Calculated properties

rev-vdW-DF2 predicts that CHC(C)O/Rh(211) has a nearest-neighbour C_ads–Rh_surf distance of 1.94 Å, a d_max(C-C) within the adsorbate of 1.49 Å, a d(C–H) in the adsorbate of 1.10 Å and a d(C–O) in the adsorbate of 1.22 Å.